Simulation summary

the gas-phase dissociative ionization e⁻ + TiCp(OMe)3 → TiCp(OMe)2 + OCH3⁺ (rearranged) + 2 e⁻; ωB97M-V//ωB97X-D3(BJ) (remark: not checked against measurements); thermochemical onset at 0 K 10.53 eV